Relaxed structures from a DFT study of these cases:
- N on C's site with added H near the interface of nitrided SiO2 on the polar faces of 4H-SiC
- N on C's site near the interface of nitrided SiO2 on the polar faces of 4H-SiC

They can include metastable forms and reference structures, such as a clean host or a free molecule. Learned potentials proposed many of the starting structures, and made any amorphous part.

A periodic cell (C82H4N14O62Si122, charge +1, net moment 1 μB), relaxed in HSE06:
284
Lattice="11.0972 0 0 -0.4268 11.089 0 -0.4669 -0.38 26.8402" pbc="T T T"
C 7.99 0.702 0.563
C 2.032 2.063 0.731
C 3.289 7.293 0.706
C 0.205 7.945 0.694
C 10.131 2.941 0.821
C 6.338 6.518 0.765
C 1.216 5.06 0.888
N 8.374 8.788 0.913
N 5.406 9.568 0.894
N 10.545 10.971 0.923
N 5.008 1.379 0.952
N 7.097 3.609 0.998
N 4.195 4.286 1
N 9.248 5.825 1.034
N 2.451 10.25 0.966
Si 9.731 1.135 1.327
Si 5.028 7.855 1.302
Si 1.992 8.551 1.347
Si 10.047 9.288 1.312
Si 7.104 10.009 1.274
Si 1.579 0.326 1.376
Si 6.683 1.904 1.369
Si 3.761 2.591 1.383
Si 0.767 3.333 1.444
Si 2.947 5.518 1.444
Si 8.047 7.077 1.421
Si 4.14 10.76 1.383
Si 8.777 4.137 1.452
Si 5.843 4.779 1.455
Si -0.161 6.25 1.484
C 9.684 1.136 3.231
C 4.993 7.773 3.216
C 1.992 8.498 3.245
C 10.126 9.239 3.227
C 7.129 10.031 3.203
C 1.578 0.382 3.267
C 6.711 1.858 3.261
C 3.713 2.594 3.279
C 0.746 3.335 3.312
C 8.831 4.089 3.32
C 5.856 4.83 3.322
C 2.882 5.566 3.313
C -0.12 6.289 3.336
C 7.978 7.058 3.297
C 4.142 10.735 3.269
Si 6.277 0.142 3.888
Si 3.287 0.872 3.902
Si 0.299 1.607 3.896
Si 8.407 2.354 3.901
Si 5.426 3.091 3.91
Si 2.453 3.831 3.925
Si 10.547 4.562 3.935
Si 7.556 5.33 3.934
Si 4.582 6.064 3.918
Si 1.59 6.787 3.918
Si 9.689 7.539 3.915
Si 6.698 8.299 3.87
Si 3.71 9.007 3.871
Si 0.722 9.741 3.881
Si 8.838 10.489 3.854
C 6.276 0.141 5.79
C 3.29 0.876 5.798
C 0.299 1.61 5.79
C 8.41 2.354 5.795
C 5.429 3.094 5.802
C 2.445 3.836 5.812
C 10.547 4.571 5.817
C 7.555 5.325 5.817
C 4.577 6.063 5.808
C 1.586 6.791 5.81
C 9.687 7.538 5.804
C 6.693 8.283 5.781
C 3.712 9.005 5.779
C 0.727 9.74 5.782
C 8.834 10.484 5.761
Si 1.582 0.375 6.399
Si 9.687 1.114 6.394
Si 6.705 1.862 6.418
Si 3.724 2.602 6.416
Si 0.733 3.337 6.414
Si 8.831 4.085 6.412
Si 5.85 4.823 6.426
Si 2.872 5.563 6.422
Si -0.13 6.305 6.416
Si 7.976 7.051 6.419
Si 4.992 7.784 6.418
Si 2.01 8.515 6.412
Si 10.114 9.262 6.404
Si 7.128 10.001 6.403
Si 4.142 10.731 6.407
C 1.586 0.372 8.287
C 9.685 1.112 8.278
C 6.704 1.866 8.313
C 3.726 2.606 8.302
C 0.731 3.34 8.301
C 8.826 4.09 8.29
C 5.845 4.821 8.32
C 2.87 5.561 8.311
C -0.134 6.314 8.303
C 7.977 7.046 8.316
C 4.987 7.776 8.317
C 2.01 8.514 8.312
C 10.114 9.268 8.299
C 7.125 9.996 8.301
C 4.141 10.729 8.309
Si -0.121 -0.097 8.917
Si 7.983 0.631 8.927
Si 4.994 1.37 8.931
Si 2.025 2.091 8.898
Si 10.093 2.844 8.875
Si 7.131 3.595 8.941
Si 1.156 5.09 8.903
Si 9.261 5.805 8.933
Si 6.269 6.545 8.94
Si 3.282 7.277 8.949
Si 0.295 8.04 8.922
Si 8.409 8.774 8.927
Si 5.42 9.495 8.934
Si 2.434 10.236 8.93
Si 4.141 4.328 8.952
C 10.083 2.838 10.732
C -0.112 -0.085 10.819
C 7.981 0.631 10.827
C 4.986 1.367 10.828
C 2.028 2.085 10.772
C 7.141 3.6 10.843
C 1.146 5.104 10.781
C 9.265 5.804 10.841
C 6.268 6.541 10.839
C 0.289 8.059 10.83
C 8.411 8.78 10.825
C 5.411 9.477 10.838
C 4.14 4.329 10.867
C 3.266 7.264 10.881
C 2.433 10.224 10.851
Si 0.704 3.342 11.222
Si 9.7 1.142 11.424
Si 6.694 1.872 11.431
Si -0.131 6.329 11.434
Si 7.982 7.049 11.429
Si 1.988 8.504 11.43
Si 10.108 9.306 11.441
Si 7.115 9.997 11.441
Si 4.149 10.727 11.436
Si 1.594 0.385 11.458
Si 3.699 2.6 11.461
Si 8.875 4.06 11.465
Si 5.863 4.819 11.482
Si 2.828 5.523 11.5
Si 4.984 7.745 11.477
C 0.703 3.269 12.966
C 9.717 1.153 13.321
C 6.658 1.858 13.301
C -0.102 6.603 13.299
C 7.985 7.06 13.297
N 1.995 8.499 13.331
C 7.096 9.993 13.33
C 4.13 10.69 13.327
C 1.64 0.327 13.418
C 3.687 2.597 13.369
C 8.885 4.002 13.387
C 5.899 4.825 13.399
C 4.935 7.703 13.399
C 10.103 9.38 13.352
C 2.788 5.484 13.453
Si 6.247 0.143 13.941
Si 0.399 1.669 13.874
Si 8.371 2.321 13.911
Si 2.194 3.653 13.939
Si 7.669 5.32 13.935
H -0.427 5.684 13.85
Si 9.63 7.703 13.922
Si 3.699 8.984 13.893
Si 8.777 10.571 13.93
Si 3.347 0.87 13.989
Si 5.418 3.116 13.994
Si 6.676 8.254 13.962
Si 0.705 9.737 14.03
Si 4.537 5.938 14.067
Si 1.566 6.746 14.072
Si 10.679 3.96 14.258
C 0.822 2.87 15.298
H 6.674 8.25 15.442
O 7.956 5.468 15.541
O 3.424 8.921 15.481
O 3.639 0.94 15.609
O 8.372 2.167 15.55
N 9.501 7.803 15.642
O 8.535 10.727 15.565
N 6.285 0.394 15.68
O 4.536 5.662 15.701
N 0.738 9.415 15.743
N 5.365 3.093 15.752
N 1.614 6.809 15.831
Si 7.905 0.737 16.191
Si 5.045 1.454 16.289
Si 2.108 8.44 16.291
H 0.857 2.72 16.374
Si 8.976 6.354 16.424
Si 5.021 4.489 16.744
O 10.339 5.476 16.731
Si -0.626 8.803 16.665
Si 0.599 6.274 17.178
O 6.138 5.187 17.694
O 8.2 6.833 17.724
O 0.057 7.728 17.678
O 7.898 0.858 17.763
O 3.939 3.928 17.849
O 2.602 8.464 17.794
O 9.827 9.749 17.792
O 4.881 1.503 17.898
Si 6.876 6.366 18.519
O 1.166 5.687 18.592
O 5.937 7.672 18.706
Si 3.996 2.579 18.762
O 0.256 0.705 18.854
O 2.503 2.005 18.955
Si 10.019 10.494 19.217
Si 7.614 0.366 19.269
Si 2.455 8.881 19.343
O 6.007 10.34 19.306
O 2.043 10.441 19.337
Si 1.709 0.765 19.576
Si 5.519 8.845 19.745
O 8.555 10.784 19.749
O 7.464 5.815 19.906
Si 0.688 6.387 20.027
O 3.927 8.796 19.978
O 7.434 1.713 20.131
O 10.152 6.208 20.105
O 1.416 7.856 20.054
O 4.623 2.764 20.224
O -0.369 9.843 20.556
Si 8.815 5.508 20.742
O 8.93 3.881 20.837
O 6.2 8.473 21.148
O 1.435 0.878 21.176
Si 7.924 2.702 21.329
O 1.203 5.689 21.392
Si 5.136 2.604 21.748
Si 0.214 10.697 21.836
O 6.551 3.382 21.872
O 5.458 1.072 22.179
O 8.573 6.108 22.21
O 7.617 10.422 22.155
O 8.646 1.84 22.495
Si 6.62 9.212 22.507
O 10.528 0.07 22.77
O 4.002 3.116 22.757
O 1.262 9.929 22.803
Si 8.971 0.336 23.004
Si 1.304 5.784 23.002
O 5.346 9.818 23.281
O 7.362 8.151 23.42
O 1.852 4.369 23.514
Si 7.742 6.598 23.485
O 2.347 6.922 23.462
Si 5.296 0.239 23.557
O 6.407 5.707 23.683
O -0.083 6.109 23.752
O 3.734 0.216 23.877
Si 3.196 3.665 24.034
Si 2.04 10.366 24.164
O 8.616 0.019 24.567
O 4.59 7.321 24.693
O 6.143 0.874 24.803
O 4.202 4.688 24.777
Si 5.299 5.868 24.837
O 8.651 6.534 24.798
Si 2.996 7.529 24.802
O 2.562 9.06 24.932
O 1.52 0.146 25.133
O 2.649 2.55 25.072
Si 10.133 6.049 25.108
O -0.045 2.171 25.233
O 8.282 2.365 25.37
Si 7.607 0.868 25.526
O 9.982 4.474 25.492
Si 1.433 1.664 25.691
Si 9.741 2.915 25.843
O 2.546 6.721 26.143
O -0.295 7.14 26.143
O 6.109 5.874 26.227
H 0.788 4.685 26.639

A periodic cell (C82H4N14O62Si122, charge +1, net moment 1 μB), relaxed in HSE06:
284
Lattice="11.0972 0 0 -0.4268 11.089 0 -0.4669 -0.38 26.8402" pbc="T T T"
C 7.993 0.705 0.558
C 2.033 2.068 0.732
C 3.289 7.298 0.716
C 0.205 7.955 0.707
C 10.132 2.945 0.821
C 6.34 6.524 0.772
N 5.011 1.384 0.949
C 1.217 5.068 0.887
N 8.378 8.794 0.914
N 5.409 9.573 0.894
N 10.548 10.977 0.923
N 7.1 3.616 0.996
N 4.198 4.292 1
N 9.252 5.832 1.036
N 2.454 10.256 0.968
Si 9.733 1.14 1.324
Si 5.03 7.861 1.304
Si 10.049 9.296 1.318
Si 7.108 10.014 1.272
Si 1.581 0.331 1.376
Si 6.687 1.909 1.365
Si 3.764 2.596 1.38
Si 0.769 3.339 1.441
Si 2.949 5.524 1.446
Si 8.05 7.085 1.423
Si 1.994 8.558 1.352
Si 4.143 10.765 1.382
Si 8.78 4.143 1.451
Si 5.846 4.785 1.456
Si -0.157 6.257 1.49
C 9.687 1.14 3.228
C 4.997 7.78 3.218
C 1.995 8.505 3.248
C 10.13 9.246 3.229
C 7.134 10.036 3.201
C 1.582 0.386 3.266
C 6.716 1.863 3.256
C 3.717 2.599 3.275
C 0.75 3.342 3.308
C 8.836 4.095 3.318
C 5.86 4.836 3.321
C 2.886 5.572 3.313
C -0.116 6.295 3.34
C 7.983 7.065 3.297
C 4.147 10.74 3.268
Si 6.283 0.148 3.884
Si 3.292 0.878 3.898
Si 0.303 1.613 3.89
Si 8.412 2.36 3.897
Si 5.432 3.096 3.905
Si 2.458 3.837 3.922
Si 10.552 4.568 3.933
Si 7.561 5.336 3.932
Si 4.588 6.07 3.916
Si 1.595 6.794 3.919
Si 9.693 7.546 3.916
Si 6.703 8.306 3.87
Si 3.714 9.013 3.872
Si 0.726 9.746 3.882
Si 8.843 10.494 3.854
C 6.286 0.145 5.784
C 3.296 0.882 5.792
C 0.304 1.617 5.782
C 8.419 2.358 5.791
C 5.439 3.1 5.795
C 2.453 3.842 5.807
C 10.554 4.577 5.813
C 7.562 5.331 5.813
C 4.585 6.07 5.804
C 1.593 6.799 5.811
C 9.693 7.544 5.804
C 6.7 8.289 5.78
C 3.717 9.011 5.781
C 0.732 9.744 5.781
C 8.843 10.486 5.762
Si 1.585 0.382 6.386
Si 9.695 1.116 6.39
Si 6.715 1.867 6.411
Si 3.734 2.608 6.407
Si 0.741 3.343 6.407
Si 8.839 4.092 6.405
Si 5.857 4.829 6.419
Si 2.881 5.571 6.415
Si -0.123 6.312 6.411
Si 7.984 7.056 6.418
Si 4.999 7.79 6.416
Si 2.013 8.522 6.418
Si 10.124 9.265 6.41
Si 7.136 10.005 6.402
Si 4.152 10.739 6.399
C 1.587 0.38 8.266
C 9.697 1.109 8.272
C 6.716 1.87 8.303
C 3.741 2.613 8.289
C 0.741 3.346 8.294
C 8.834 4.097 8.282
C 5.853 4.827 8.31
C 2.882 5.571 8.301
C -0.125 6.318 8.295
C 7.989 7.05 8.315
C 4.997 7.783 8.314
C 2.013 8.526 8.326
C 10.127 9.266 8.311
C 7.136 10 8.299
C 4.156 10.74 8.294
Si -0.109 -0.098 8.922
Si 7.994 0.635 8.923
Si 5.009 1.377 8.922
Si 2.041 2.09 8.872
Si 10.096 2.843 8.857
Si 7.137 3.6 8.926
Si 4.15 4.336 8.943
Si 1.169 5.102 8.888
Si 9.276 5.811 8.931
Si 6.281 6.55 8.934
Si 3.293 7.286 8.947
Si 0.298 8.029 8.944
Si 8.418 8.777 8.932
Si 5.429 9.504 8.93
Si 2.445 10.267 8.909
C 2.052 2.08 10.736
C 10.086 2.835 10.708
C -0.1 -0.095 10.834
C 7.995 0.635 10.823
C 5.007 1.379 10.82
C 7.142 3.604 10.822
C 1.169 5.108 10.756
C 9.287 5.806 10.841
C 6.283 6.545 10.83
C 8.423 8.779 10.829
C 5.422 9.489 10.833
C 2.446 10.284 10.808
C 4.147 4.34 10.858
C 3.273 7.286 10.879
C 0.299 8.026 10.88
Si 0.731 3.333 11.13
Si 9.712 1.143 11.423
Si 6.712 1.879 11.427
Si 3.714 2.602 11.444
Si 8.867 4.063 11.426
Si 7.998 7.047 11.429
Si 2.008 8.578 11.362
Si 7.129 10.002 11.44
Si 4.163 10.745 11.432
Si 1.595 0.415 11.476
Si 5.868 4.824 11.469
Si 2.837 5.537 11.498
Si -0.103 6.268 11.499
Si 4.999 7.753 11.463
Si 10.12 9.284 11.465
C 0.727 3.301 12.856
N 2.054 8.856 13.158
C 9.727 1.151 13.324
C 6.688 1.881 13.297
C 8.884 4.024 13.345
C 7.999 7.048 13.295
C 7.117 9.998 13.328
C 4.165 10.724 13.34
C 3.703 2.579 13.353
C 5.903 4.825 13.382
C 2.841 5.409 13.442
C 4.949 7.708 13.373
C 10.138 9.285 13.379
C 1.596 0.431 13.493
C -0.155 6.185 13.466
H 1.838 7.863 13.612
Si 6.28 0.169 13.936
Si 0.344 1.822 13.881
Si 8.402 2.336 13.916
Si 2.218 3.653 13.863
Si -0.41 4.321 13.877
Si 7.656 5.317 13.916
Si 3.739 9.019 13.87
Si 8.808 10.537 13.94
Si 3.351 0.881 14
Si 5.427 3.12 13.984
Si 9.681 7.55 13.969
Si 6.696 8.255 13.951
Si 0.711 9.794 14.043
Si 4.554 5.941 14.057
Si 1.49 6.301 14.333
C 0.726 3.27 15.173
H 6.682 8.249 15.431
O 3.396 8.718 15.419
O 7.921 5.432 15.531
O 3.652 0.945 15.619
O 8.397 2.174 15.552
O 8.551 10.723 15.568
N 6.306 0.407 15.675
N 5.369 3.1 15.741
O 4.561 5.675 15.694
N 9.5 7.721 15.676
N 0.775 9.23 15.71
N 1.616 6.522 16.039
Si 7.928 0.743 16.187
Si 5.064 1.462 16.287
H 0.713 3.234 16.261
Si 2.112 8.219 16.273
Si 8.929 6.292 16.455
Si 5.005 4.486 16.739
Si -0.594 8.699 16.68
O 10.254 5.374 16.799
Si 0.517 6.121 17.319
O 6.103 5.164 17.728
O 8.147 6.807 17.737
O 0.026 7.621 17.73
O 7.911 0.859 17.76
O 3.905 3.912 17.821
O 2.61 8.354 17.777
O 9.907 9.716 17.768
O 4.906 1.514 17.895
Si 6.828 6.355 18.547
Si 3.977 2.567 18.743
O 1.068 5.555 18.733
O 5.887 7.66 18.711
O 0.206 0.705 18.881
O 2.497 1.952 18.908
O 1.968 10.379 19.231
Si 10.013 10.454 19.207
Si 7.606 0.333 19.251
Si 2.424 8.83 19.305
O 5.971 10.338 19.275
Si 1.693 0.722 19.536
Si 5.479 8.85 19.736
O 8.522 10.677 19.696
O 7.417 5.831 19.945
O 3.887 8.814 19.971
O 7.449 1.668 20.134
Si 0.636 6.367 20.107
O 1.403 7.815 20.06
O 4.577 2.761 20.217
O 10.098 6.242 20.171
O -0.383 9.82 20.561
O 8.898 3.874 20.817
Si 8.77 5.502 20.771
O 1.484 0.822 21.148
O 6.171 8.494 21.138
Si 7.904 2.688 21.317
O 1.158 5.676 21.462
Si 5.101 2.608 21.738
O 6.526 3.373 21.84
Si 0.217 10.682 21.827
O 7.624 10.421 22.146
O 5.423 1.08 22.179
O 8.549 6.055 22.257
O 8.623 1.846 22.501
Si 6.614 9.218 22.495
O 10.53 0.103 22.74
O 3.978 3.143 22.752
O 1.24 9.914 22.82
Si 8.97 0.342 22.995
Si 1.278 5.786 23.061
O 5.348 9.827 23.28
O 7.351 8.146 23.4
Si 7.718 6.594 23.509
O 2.335 6.922 23.487
Si 5.284 0.242 23.558
O 1.824 4.372 23.58
O 6.381 5.705 23.697
O -0.11 6.132 23.789
O 3.723 0.207 23.884
Si 3.185 3.666 24.049
Si 2.025 10.362 24.173
O 8.62 0.02 24.558
O 4.58 7.327 24.714
O 6.141 0.878 24.798
O 4.19 4.687 24.797
O 8.619 6.552 24.83
Si 2.987 7.536 24.82
Si 5.281 5.87 24.853
O 2.551 9.064 24.95
O 1.504 0.146 25.138
O 2.661 2.532 25.076
Si 10.101 6.061 25.137
O -0.042 2.187 25.233
O 8.282 2.363 25.368
Si 7.608 0.867 25.518
O 9.96 4.481 25.502
Si 1.431 1.665 25.694
Si 9.737 2.919 25.844
O 6.105 5.875 26.235
O 2.535 6.723 26.156
O -0.309 7.15 26.16
H 0.789 4.697 26.638

A periodic cell (C82H4N14O62Si122), relaxed in HSE06:
284
Lattice="11.0972 0 0 -0.4268 11.089 0 -0.4669 -0.38 26.8402" pbc="T T T"
C 7.998 0.708 0.561
C 2.039 2.071 0.733
C 3.294 7.299 0.715
C 0.209 7.956 0.704
C 10.137 2.948 0.823
C 6.343 6.525 0.773
C 1.222 5.069 0.888
N 8.383 8.795 0.914
N 5.414 9.574 0.894
N 10.553 10.979 0.923
N 5.016 1.387 0.95
N 7.105 3.619 0.998
N 4.204 4.294 1.001
N 9.257 5.834 1.034
N 2.459 10.259 0.967
Si 9.739 1.143 1.33
Si 5.035 7.862 1.309
Si 10.054 9.298 1.321
Si 7.112 10.016 1.278
Si 1.587 0.334 1.381
Si 6.692 1.912 1.371
Si 3.77 2.599 1.387
Si 0.774 3.342 1.447
Si 8.055 7.086 1.426
Si 1.999 8.559 1.353
Si 4.149 10.768 1.387
Si 8.784 4.146 1.457
Si 5.852 4.787 1.463
Si 2.954 5.525 1.451
Si -0.152 6.259 1.492
C 9.693 1.145 3.229
C 5.003 7.781 3.218
C 2.002 8.506 3.246
C 10.135 9.249 3.228
C 7.139 10.039 3.201
C 1.588 0.391 3.266
C 6.722 1.867 3.259
C 3.723 2.602 3.279
C 0.756 3.345 3.311
C 8.842 4.099 3.321
C 5.866 4.837 3.325
C 2.892 5.573 3.316
C -0.11 6.297 3.338
C 7.987 7.066 3.298
C 4.153 10.744 3.268
Si 6.289 0.152 3.891
Si 3.298 0.881 3.906
Si 0.309 1.616 3.899
Si 8.418 2.364 3.905
Si 5.437 3.098 3.916
Si 2.464 3.838 3.932
Si 10.558 4.571 3.941
Si 7.567 5.338 3.941
Si 4.593 6.071 3.925
Si 1.601 6.795 3.924
Si 9.699 7.548 3.92
Si 6.708 8.308 3.875
Si 3.722 9.015 3.875
Si 0.733 9.75 3.885
Si 8.847 10.499 3.858
C 6.292 0.152 5.787
C 3.303 0.885 5.795
C 0.311 1.621 5.787
C 8.424 2.364 5.794
C 5.443 3.102 5.803
C 2.458 3.843 5.814
C 10.561 4.58 5.818
C 7.568 5.333 5.819
C 4.591 6.069 5.811
C 1.6 6.799 5.809
C 9.7 7.547 5.803
C 6.705 8.293 5.78
C 3.728 9.014 5.774
C 0.74 9.749 5.777
C 8.847 10.496 5.759
Si 1.594 0.386 6.4
Si 9.701 1.126 6.402
Si 6.722 1.873 6.426
Si 3.739 2.61 6.425
Si 0.746 3.346 6.423
Si 8.846 4.094 6.42
Si 5.863 4.829 6.437
Si 2.885 5.571 6.43
Si -0.115 6.315 6.421
Si 7.989 7.06 6.423
Si 5.004 7.792 6.424
Si 2.027 8.525 6.413
Si 10.127 9.274 6.404
Si 7.141 10.011 6.407
Si 4.16 10.741 6.407
C 1.6 0.385 8.275
C 9.703 1.125 8.281
C 6.726 1.878 8.315
C 3.745 2.613 8.305
C 0.747 3.35 8.303
C 8.845 4.1 8.292
C 5.861 4.824 8.326
C 2.885 5.567 8.311
C -0.117 6.326 8.3
C 7.991 7.055 8.31
C 5 7.782 8.315
C 2.032 8.528 8.298
C 10.127 9.282 8.287
C 7.141 10.006 8.297
C 4.166 10.741 8.294
Si -0.103 -0.087 8.921
Si 8.002 0.639 8.934
Si 5.019 1.375 8.936
Si 2.042 2.099 8.904
Si 10.112 2.856 8.891
Si 1.172 5.098 8.915
Si 9.276 5.818 8.935
Si 6.283 6.551 8.943
Si 0.316 8.063 8.911
Si 8.425 8.782 8.928
Si 5.435 9.501 8.936
Si 2.457 10.255 8.92
Si 7.155 3.606 8.959
Si 4.154 4.336 8.967
Si 3.291 7.284 8.961
C 10.106 2.851 10.748
C -0.094 -0.075 10.816
C 8.006 0.636 10.828
C 5.026 1.368 10.826
C 2.049 2.091 10.771
C 1.152 5.116 10.788
C 9.285 5.826 10.829
C 6.282 6.54 10.831
C 0.317 8.1 10.79
C 8.426 8.786 10.818
C 5.429 9.475 10.83
C 2.464 10.253 10.803
C 7.176 3.614 10.864
C 4.149 4.333 10.879
C 3.268 7.266 10.88
Si 0.729 3.349 11.25
Si 9.724 1.15 11.436
Si 6.731 1.88 11.446
Si -0.106 6.392 11.396
Si 7.991 7.056 11.428
Si 2.008 8.547 11.439
Si 10.125 9.311 11.44
Si 7.13 9.999 11.441
Si 4.168 10.725 11.439
Si 1.621 0.383 11.462
Si 3.731 2.587 11.454
Si 8.921 4.089 11.499
Si 5.874 4.822 11.492
Si 2.821 5.525 11.543
Si 4.988 7.736 11.469
C 0.761 3.214 12.987
C -0.213 6.561 13.236
N 2.016 8.665 13.197
C 9.74 1.152 13.328
C 6.725 1.871 13.314
C 3.76 2.518 13.349
H 10.211 5.698 13.319
C 7.964 7.068 13.294
C 10.113 9.377 13.347
C 7.111 9.988 13.325
C 4.169 10.66 13.335
C 1.649 0.306 13.415
C 5.896 4.819 13.403
C 4.921 7.677 13.37
C 8.98 4.059 13.457
C 2.768 5.383 13.493
Si 3.64 8.931 13.837
Si 6.273 0.142 13.933
Si 0.427 1.632 13.877
Si 8.445 2.354 13.94
Si 2.29 3.531 13.921
Si 7.664 5.33 13.944
Si 9.616 7.708 13.909
Si 6.647 8.25 13.946
Si 8.796 10.566 13.924
Si 3.369 0.811 13.977
Si 5.455 3.098 13.988
Si 0.762 9.67 13.974
Si 4.498 5.926 14.072
Si 1.171 5.968 14.345
Si -0.155 4.044 14.374
C 0.912 2.751 15.314
H 6.644 8.256 15.427
O 3.409 8.717 15.43
O 3.654 0.904 15.604
O 8.406 2.171 15.577
O 7.861 5.492 15.562
N 9.484 7.769 15.641
O 8.543 10.722 15.56
N 6.305 0.395 15.675
O 4.538 5.663 15.714
N 0.764 9.265 15.695
N 5.363 3.083 15.75
N 1.511 6.589 15.945
Si 7.923 0.736 16.182
Si 2.088 8.232 16.216
Si 5.052 1.437 16.275
H 0.994 2.57 16.381
Si 8.9 6.358 16.439
Si -0.601 8.744 16.649
Si 5.005 4.474 16.739
O 10.203 5.408 16.809
Si 0.479 6.176 17.276
O 6.103 5.158 17.733
O 8.121 6.87 17.732
O -0.039 7.653 17.728
O 2.553 8.31 17.747
O 9.905 9.766 17.749
O 7.907 0.843 17.76
O 3.913 3.901 17.837
O 4.885 1.486 17.889
Si 6.818 6.363 18.533
Si 3.973 2.547 18.735
O 1.059 5.594 18.682
O 5.853 7.648 18.726
O 0.173 0.737 18.917
O 2.484 1.953 18.91
Si 7.595 0.319 19.243
O 1.926 10.375 19.179
Si 9.998 10.464 19.201
Si 2.389 8.827 19.257
O 5.954 10.332 19.275
Si 1.677 0.721 19.527
Si 5.443 8.85 19.729
O 8.504 10.659 19.704
O 7.417 5.835 19.931
O 3.848 8.832 19.935
O 7.436 1.653 20.132
Si 0.629 6.373 20.073
O 1.381 7.826 20.053
O 4.573 2.725 20.216
O 10.094 6.229 20.162
O -0.395 9.821 20.555
O 8.889 3.863 20.801
Si 8.765 5.492 20.752
O 1.503 0.8 21.148
O 6.112 8.504 21.148
Si 7.898 2.677 21.305
O 1.158 5.681 21.435
Si 5.1 2.588 21.733
O 6.52 3.361 21.834
Si 0.213 10.673 21.82
O 7.614 10.41 22.149
O 5.428 1.065 22.19
O 8.546 6.032 22.247
O 8.618 1.839 22.492
Si 6.598 9.212 22.496
O 10.525 0.1 22.733
O 3.981 3.127 22.75
O 1.228 9.906 22.827
Si 8.964 0.336 22.989
Si 1.279 5.785 23.034
O 5.354 9.823 23.316
O 7.347 8.128 23.377
O 1.828 4.369 23.549
Si 7.72 6.579 23.497
O 2.334 6.917 23.478
Si 5.284 0.239 23.574
O 6.385 5.691 23.699
O -0.105 6.126 23.777
O 3.72 0.201 23.889
Si 3.182 3.663 24.037
Si 2.02 10.357 24.174
O 8.614 0.022 24.555
O 4.579 7.32 24.699
O 6.138 0.886 24.809
O 4.185 4.684 24.786
O 8.626 6.55 24.816
Si 2.986 7.528 24.813
Si 5.28 5.864 24.851
O 2.547 9.056 24.947
O 1.504 0.145 25.14
O 2.653 2.535 25.068
Si 10.108 6.061 25.128
O -0.041 2.185 25.235
O 8.287 2.365 25.369
Si 7.61 0.87 25.523
O 9.966 4.482 25.497
Si 1.432 1.665 25.697
Si 9.741 2.92 25.848
O 6.099 5.874 26.234
O 2.543 6.718 26.153
O -0.307 7.152 26.153
H 0.796 4.697 26.639
